KLaO2 (P63/mmc) (at 10 GPa) was studied in hybrid DFT (HSE06), where its calculated band gap equals 5.15 eV.
CdPb2S4Sn (C2/m) (lattice fixed to that of MgPb2SnS4) was studied in hybrid DFT (HSE06), where its calculated smallest direct gap equals 0.967 eV.
AuH4WNTe4 (I-4) (on the lattice of AgH4WNTe4) was studied in DFT (LDA), where its calculated smallest direct gap equals 0.794 eV.
Zr2MnIr2CuAl2 (P-4m2) was studied in hybrid DFT (HSE06), where its energy of formation equals -0.62 eV per atom.